According to r2SCAN+rVV10, a short-circuited capacitor of tetragonal P4mm PbTiO3(001) with Ru-terminated RuAl(001) electrodes (16 cation planes, TiO2/PbO terminated (bottom/top), CsCl-type RuAl electrodes strained to the film, abrupt monodomain model, P pointing toward the top interface, planes counted from the interface P points away from) (remark: not checked against measurements; the electrode is strained by up to 8.0%) has a LDOS at E_F (cation plane 13) of 0.0019 per eV per cation, a LDOS at E_F (cation plane 14) of 0.0086 per eV per cation, a LDOS at E_F (cation plane 15) of 0.056 per eV per cation and a LDOS at E_F (cation plane 16) of 0.24 per eV per cation.

At the r2SCAN on HSE06 geometries level, a Sc–vacancy defect pair (Sc_Mg–V_Mg) in B1 magnesium oxide (charge +2, spin 3/2, about C2v symmetry, nucleus: O with 5 Mg at 2.09 to 2.20 Å, 2.97 Å from the atom with the most spin, mean of 2 alike) shows a nuclear quadrupole coupling constant of ¹⁷O of -7.68 MHz and a N↑ − N↓ in the atom's Voronoi cell of 0.484 electrons.

At the PBEsol on rescaled r2SCAN geometries level, F at a vacancy trap on the C sublattice of trigonal tantalum hemicarbide (space group P-3m1) (nearest neighbors of F: 6 Ta) (remark: not checked against measurements) shows an E_b of interstitial F to the vacancy (no ZPE, E_b > 0 for attraction) of 1.16 eV and a zero-point-corrected vacancy binding energy E_bind of interstitial F (ZPE from r2SCAN, positive when binding is favorable) of 1.22 eV.

According to r2SCAN-D4//ωB97X-D3(BJ), the gas-phase ion-pair formation e⁻ + NbCl5(py) → NbCl4(py)⁺ + Cl⁻ + e⁻ (py: pyridine) (remark: not checked against measurements) has a 0 K thermochemical threshold energy of 6.47 eV.

At the DD-r2SCAN level, a C–Mg defect pair (C_Al–Mg_Al) in α-aluminum oxide (space group R-3c) (most stable geometry for each charge state) (remark: not checked against measurements) shows a relaxation volume of the defect with charge -1, electron chemical potential at the VBM of 3.6 Å^3 and a relaxation volume (charge state -1, electron reservoir at the CBM) of -4.5 Å^3.

According to HISS + one-dimensional multiphonon theory with HSE06 coupling, a Si–O defect pair (Si_C–O_i) in 4H-silicon carbide (at the k site of C, total magnetic moment 1 μ_B for q = +3 and 0 μ_B for q = +2) (remark: one charge is never the lowest (negative U); the repulsion is overstated; such values missed their lab check badly, and real capture can be far faster) has a hole trapping cross-section at 300 K, direct multiphonon mechanism, trap charge +2 before capture of 3.2e-20 cm².

At the PBEsol with a finer k-mesh on r2SCAN+rVV10 geometries level, a shorted capacitor of wurtzite Ga0.67Sc0.33N (0001) between B-ended ZrB2(0001) electrodes (8 cation planes thick, ordered alloy with zigzag chains of the rarer cation, AlB2-type ZrB2 strained to fit the film, abrupt single-domain model) (remark: the same calculation in r2SCAN+rVV10 missed its lab check; includes any change in the interface's bonding) shows a switching-induced shift of the electron injection barrier (P away from minus toward the electrode) of -0.82 eV.

At the harmonic transition-state theory on r2SCAN+rVV10//rev-vdW-DF2 level, the step in which adsorbed CHCCHCHCHCC and adsorbed O react to give adsorbed CCCHCHCHCC and adsorbed OH on Rh(100) (remark: the same calculation in rev-vdW-DF2 missed its lab check on barriers) shows a log₁₀(k_1/s⁻¹), forward step, per site with θ = 1 for each adsorbed reactant, T = 200 °C of -1.2, a log₁₀(k_1/s⁻¹), forward step, per site with θ = 1 for each adsorbed reactant, T = 300 °C of 1.3, a log₁₀(k_1/s⁻¹), forward step, per site with θ = 1 for each adsorbed reactant, T = 400 °C of 3.0 and a log10 of the reverse rate coefficient in s⁻¹ per surface site at 300 °C, for unit coverages of the reacting species of 3.2.

According to r2SCAN meta-GGA, a V_N carrying 2 extra F atoms near the SiO2/GaN(1-100) heterointerface (at a depth of 0.5 Å in the GaN from interface 1) (remark: one site in one model; includes a wider rearrangement of the stack; not checked against measurements) has an E_bind(2 F) referenced to free atoms, positive for binding, q = +1 for both initial and final states of 10.28 eV and a binding energy relative to 2 free F atoms (positive if bound), Fermi level at mid-gap of GaN of 10.28 eV.

At the HSE06 + transition-state theory with a kT/h prefactor level, a non-defective O atom near the GeO2/Ge(001) interface (0.6 Å into the amorphous GeO2 from interface 1, total charge +1, reaction: H in a bond of the channel → H on the interface's O) (remark: one path at one site in one model; an end point may not be fully relaxed; more than one step, with one saddle converged; not checked against measurements) shows a log10 of the reverse-reaction rate per second with zero-point vibrational energy correction, 125 °C of -11.5 and a log10 of the reverse-reaction rate per second with zero-point vibrational energy correction, 400 °C of -1.3.

According to PBEsol on HSE06 geometries, a Sc–Ti defect pair (Sc_Al–Ti_Al) in wurtzite aluminum nitride (charge -1, spin 1, about Cs symmetry, nucleus: Al with 4 N at 1.86 to 1.90 Å, 2.92 Å from the atom with the most spin, mean of 2 alike) (remark: the isotropic part lacks core polarization) has an isotropic ²⁷Al HFCC of 7.89 MHz and a ²⁷Al anisotropic hyperfine constant b (A∥ = a + 2b) of 0.44 MHz.

At the r2SCAN+rVV10 level, the band of the antisymmetric C-H stretch of CH3 bonded to Si (6 modes per cell) at the reacting site before the step O-SiMe3* + AlCl3 → O-AlCl2* + SiMe3Cl (earlier: SiMe3(NMe2) binds at O-H and loses NMe2 as HNMe2) on hydroxylated (101) face of α-cristobalite SiO2 with 4.9 OH nm⁻² present as single silanols (1.6 nm² surface cell) (remark: not checked against measurements) shows an out-of-plane IR intensity per cell of 17 km/mol.